KFeCl4 (space group P21/c), (001) surface, 14.6 Å film / HSE / highest spin moment of any atom: 4.042 Bohr magnetons
TiV5Pt2 (space group P-4m2) / r²SCAN / electronic density of states near the Fermi level (within about 0.4 eV): 1.031 states/eV per atom / isotropic shear modulus μ (Hill approximation): 110.1 GPa / isotropic Young's modulus in the Voigt–Reuss–Hill (VRH) scheme: 284.0 GPa / enthalpy of mixing ΔH_mix from the Pm-3n end members Ti3Pt and V3Pt: -10.19 meV per atom / isotropic Poisson ratio (VRH): 0.289 / aggregate compressional wave velocity V_P: 6.015 km s⁻¹
Ir3Zn2Ga (space group Cmmm), (010) surface plane, 6.4 Å film / OFR2 / vacuum work function: 4.95 eV
CaIr2In2 (space group Fmmm) / r²SCAN / reflectance at 589 nm: 57.36 % / real part of the complex refractive index at 589 nm: 2.809 / Im(ñ) at 589 nm: 3.442 / real part of the complex refractive index at 193 nm: 1.461 / Im(ñ) at 193 nm: 1.736
LiBaAlF6 (space group P312), (11-20) surface plane, 7.7 Å film / vdW-DF-C09 (remark: doubtful: it includes the strain energy of another functional's geometry) / γ_surf: 0.84 J/m^2
HfSi2C3 (space group P3m1), B atom occupying a Si lattice site (B(Si)) (site 3 of 4), 1 in 16 / HSE / computed largest energy gap near the Fermi level: 1.258 eV / computed energy gap between occupied and unoccupied states: 0.000 eV
CsNaPbF6 (space group P312), neutral vacancy on the F sublattice (V(F)), 27-atom cell / DD-r2SCANH / computed energy gap between occupied and unoccupied states: 4.944 eV / total spin moment per cell: 1 Bohr magnetons / highest spin moment of any atom: 0.209 Bohr magnetons
MgCd6Se3Te4 (space group R3m) / HSE / lattice parameter a: 4.505 angstrom / c: 77.10 angstrom
ordered AlAs0.6Sb0.4 (space group Cm), Bi atom occupying a Sb lattice site (Bi(Sb)) (site 1 of 2), 1 in 6 / revTPSS (remark: doubtful: it includes the strain energy of another functional's geometry) / substitution energy E_sub: 0.61 eV
Pb3SnTe4 (space group C2/m) / PET-MAD-S 1.6 (machine-learned potential) / V/N: 34.5 A^3/atom
Fe2NiAs (space group I4/mmm), (100) surface, 3.5 Å film / HSE / magnetization M: 1.72 μ_B/atom
UNi2P2 (space group I4/mmm), neutral P vacancy, 25-atom cell, from the pure elements / r²SCAN (remark: doubtful: it includes the strain energy of another functional's geometry) / ΔE_f: 1.75 eV
TiMnO4 (space group P21/c), N substituting for O (next to 1 Mn and 2 Ti), 1 in 24 / HSE / computed largest energy gap near the Fermi level: 2.186 eV / computed energy gap between occupied and unoccupied states: 2.186 eV / total spin moment per cell: 1 Bohr magnetons / highest spin moment of any atom: 2.704 Bohr magnetons
LaPtAuAl5 (space group Imm2), Lu atom occupying a La lattice site (Lu(La)), 1 in 4 / GGA-PBEsol / electronic density of states near the Fermi level (within about 0.4 eV): 0.325 states/eV per atom
SrAu2P (space group I-4m2), (100) surface plane, 4.3 Å film / GGA-PBEsol / mean NN distance: 2.530 angstrom / height difference between the highest and lowest nuclei in the film: 2.316 angstrom / shortest interatomic distance: 2.352 angstrom
θ-MnN (space group I4/mmm), Cd substituting for Mn, 1 in 16 / HSE / substitution energy E_sub: 2.87 eV
ZrGaAl2 (space group I4/mmm), neutral vacancy on the Al sublattice (V(Al)), 36-atom cell, from the pure elements / PBEsol+SOC / ΔE_f: 2.69 eV
SnPbTi2O6 (space group I4mm) / GLLB-SC / computed bandgap energy: 2.18 eV
Na2CoSnO4 (space group P2/m), Sb atom occupying a Sn lattice site (Sb(Sn)), 1 in 4 / PBEsol+DMFT / long-time d-shell moment in the paramagnet (maximum over sites): 2.896 Bohr magnetons / largest unscreened (instantaneous) d-shell local moment: 2.916 Bohr magnetons
Fe7InN2 (space group Fm-3m), Ga substituting for In, 1 in 4 / PET-OMat-S (machine-learned potential) / substitution energy E_sub: -0.85 eV
PbSnTe2 (space group Amm2), sheet, 2 layers / r2SCAN+rVV10 / mean NN distance: 2.949 angstrom / thickness t measured between outermost atomic centres: 9.374 angstrom / average interlayer spacing: 6.334 angstrom
VGaO3 (space group P63/mmc) / SevenNet-0 (machine-learned potential) (remark: doubtful: the cell is unstable against strain in DFT) / isotropic shear modulus μ (Hill approximation): 42.26 GPa / isotropic Young's modulus in the Voigt–Reuss–Hill (VRH) scheme: 117.4 GPa / single-crystal elastic constant C11: 225.6 GPa / single-crystal elastic constant C12: 177.7 GPa / single-crystal elastic constant C13: 122.6 GPa / single-crystal elastic constant C33: 283.5 GPa
MgZrPdZn (space group F-43m), neutral Zr-on-Mg antisite, 32-atom cell / vdW-DF (remark: doubtful: the average over energy may be far from the value at the Fermi level itself, and can even change the other way) / electronic density of states near the Fermi level (within about 0.4 eV): 0.516 states/eV per atom
Zr5Ge3 (space group Fmmm), Si atom occupying a Ge lattice site (Si(Ge)) (9-fold site), 1 in 12 / r²SCAN / substitution energy E_sub: -0.12 eV
Nb2Cr3Co (space group R-3m), neutral Cr-on-Co antisite defect (Cr(Co)), 24-atom cell, from the pure elements / PET-OMat-S (machine-learned potential) / ΔE_f: 0.18 eV
chalcopyrite AgGaSe2 (space group I-42d), Hg atom occupying an Ag lattice site (Hg(Ag)), 1 in 10 / HSE / computed largest energy gap near the Fermi level: 1.092 eV / computed energy gap between occupied and unoccupied states: 0.000 eV; vs experiment: undoped AgGaSe2 (I-42d): band gap = 1.83 eV
HfSn2S3Se3 (space group P3m1), Te atom occupying a S lattice site (Te(S)) (site 2 of 3), 1 in 12 / r2SCAN+D3(BJ) / computed largest energy gap near the Fermi level: 0.905 eV / computed energy gap between occupied and unoccupied states: 0.905 eV
Ba5Al5P (space group P-6m2), neutral vacancy on the P sublattice (V(P)), 44-atom cell / r2SCAN+SOC / electronic density of states near the Fermi level (within about 0.4 eV): 0.432 states/eV per atom
Bi3InS6 (space group Cmc21) / r2SCAN+SOC / computed largest energy gap near the Fermi level: 1.241 eV / computed energy gap between occupied and unoccupied states: 1.241 eV
CdGePAs (space group Cc), (010) surface plane, 16.5 Å film / HSEsol / computed bandgap energy: 1.31 eV
Sc4GeBiTe2 (space group P2/m) / HSE / V/N: 24.7 A^3/atom
ZnGa3Al12 (space group P4/mmm), neutral Al-on-Ga antisite (site 1 of 2), 32-atom cell, from the pure elements / r2SCAN+D3(BJ) (remark: doubtful: it includes the strain energy of another functional's geometry) / ΔE_f: -0.19 eV